{"compound": "Zn vacancy near the interface of amorphous Al2O3 on ZnO(11-20)", "system": "2.3 Å into the ZnO from interface 1", "method": "r²SCAN", "remark": "one site in one model; the same calculation in HSE06 missed its lab check", "thermodynamic charge-state transition energy (+1/-1) from the valence band top of ZnO [eV]": 0.15, "thermodynamic charge-state transition energy (-1/-2) from the valence band top of ZnO [eV]": 0.51}